* anatase-type zirconium(IV) oxide (213) surface: PBEsol E_surf 1.13 J/m² [measured: ZrO2 (monoclinic, P21/c): mean surface energy 1.9 J/m² (surface enthalpy, derived from experimental data)]